DFT-r2SCAN predicts that a (103) slab of Sc₃As₂Se (space group Immm) has an E_surf of 0.7 J m-2.
DFT-PBEsol predicts that a (110) slab of Sr₂NiGe₃ (space group Fmmm) (NSP calculation) has an E_surf of 0.9 J m-2.